First-principles data

When CaMg3Ag2 (P6/mmm, No. 191) is calculated with r2SCAN, the Im ε_inter at ħω = 0.5 eV is 96, the Im ε_inter at ħω = 0.75 eV is 57, the Im ε_inter at ħω = 1 eV is 24, the Im ε_inter at ħω = 1.25 eV is 13, the Im ε_inter at ħω = 1.5 eV is 9.7 and the Im ε_inter at ħω = 2 eV is 8.6.
When LiZnGaF6 (P4_2nm, No. 102) is calculated with r²SCAN shifted to the HSE06 gap, the RI (long-wavelength limit) is 1.46, the ε∞ is 2.12, the index of refraction n for 589 nm light is 1.46, the long-wavelength birefringence is 0.021, the birefringence value (Δn) at λ = 589 nm is 0.022 and the Vd is 100.
When Mn23C6 (Fm-3m, No. 225) is calculated with r2SCAN (remark: metallic, and in good metals electrons carry most of the heat), the Pugh's ductility index (B/G) is 1.46, the compressional wave velocity is 6.38 km s⁻¹, the transverse acoustic velocity is 3.82 km s⁻¹, the average sound speed v_avg is 4.22 km s⁻¹, the TD is 576 K and the κ_min is 1.6 W/(m K).
When Na2HgPdF6 (P1) is calculated with r2SCAN, the volume is 14.5 Å^3/atom.
We ran r2SCAN on CaCuAu4Zn2 (R-3m) and found that its Cu 3d orbital occupancy per atom is 9.8, its occupied Cu 3d band center relative to the Fermi level is -2.59 eV, its Au 5d orbital occupancy per atom is 9.8, its occupied Au 5d band center relative to the Fermi level is -4.80 eV, its Zn 3d orbital occupancy per atom is 10 and its occupied Zn 3d band center relative to the Fermi level is -7.64 eV.
When PbSn3S4 (Pm) is calculated with r²SCAN+rVV10 shifted to the HSE06 gap, the calculated energy difference ΔE (absorption onset minus band gap) is 0.69 eV, the direct-transition absorption onset at α = 10 × 10⁴ cm⁻¹ is 1.96 eV, the direct absorption coefficient at 589 nm is 11 per μm and the photovoltaic efficiency limit of a 0.5 μm film from direct optical transitions is 13.9 %.
When Ca2Pt6GeP (Pmmn) is calculated with r2SCAN, the Ca-3d N(EF) per eV per Ca atom is 0.16, the Pt-5d N(EF) per eV per Pt atom is 0.37, the Ge-4s N(EF) per eV per Ge atom is 0.043, the Ge-4p N(EF) per eV per Ge atom is 0.51 and the P-3p N(EF) per eV per P atom is 0.42.
When La3Pd2ZnIn3 (P-62m, No. 189) is calculated with r2SCAN, the Im ε_inter at ħω = 0.5 eV is 39, the Im ε_inter at ħω = 0.75 eV is 45, the Im ε_inter at ħω = 1 eV is 42, the Im ε_inter at ħω = 1.25 eV is 38, the Im ε_inter at ħω = 1.5 eV is 31 and the Im ε_inter at ħω = 2 eV is 20.
We ran r2SCAN on Zr3Ir2Au3 (P-62m, No. 189) and found that its average partial charge on zirconium by Bader partitioning is 1.79 e, its average partial charge on iridium by Bader partitioning is -1.53 e and its average partial charge on gold by Bader partitioning is -0.77 e.
When Nb6PtIn (Pm-3, No. 200) is calculated with r2SCAN, the electronic density of states N(EF) with SO coupling is 1.45 per eV per atom.
When Pd2IrTe4 (C2/m, No. 12) is calculated with r2SCAN, the small-sphere absorption in water over the 400–700 nm range is 20 μm²/μm³ and the small-sphere absorption in water over the 700–1350 nm range is 5.2 μm²/μm³.
When CuRh(SO4)2 (C2/m, No. 12) is calculated with HSE06, the calculated VBM–CBM gap is 0.00 eV.
When SrLaAuSeS2 (Cmcm, No. 63) is calculated with r²SCAN+rVV10, the volume is 25.5 Å^3/atom.
When Sc2Pt2In3Ga (Cm, No. 8) is calculated with r2SCAN, the In 5p orbital occupancy per atom is 2.3, the occupied In 5p band center relative to the Fermi level is -3.30 eV, the Ga 4s orbital occupancy per atom is 1.1, the occupied Ga 4s band center relative to the Fermi level is -7.05 eV, the Ga 4p orbital occupancy per atom is 2.4 and the occupied Ga 4p band center relative to the Fermi level is -3.46 eV.
We ran r2SCAN on La2CuScSe5 (Cmc2_1, No. 36) and found that its volume is 24.0 Å^3/atom.
We ran r2SCAN on CdAlRhO4 (P4_122, No. 91) and found that its hole effective mass mh* in the (001) plane is 16 mₑ and its c-axis hole mass mh,c is 9.2 mₑ.